Simulation summary

formula & symmetry & system & functional & result \\
\hline
ordered PbSnSe$_{0.5}$Te$_{1.5}$ & P1 & chlorine dopant on a selenium site, 1 of 4 replaced & optB88-vdW & calculated largest gap near E$_F$ 0.253 eV; calculated energy gap between occupied and unoccupied states 0.000 eV \\
SrIrGaO$_6$(11$\bar{2}$0) surface & P312 & d$_{slab}$ = 10.3 Å & EV93 & electron affinity 5.29 eV \\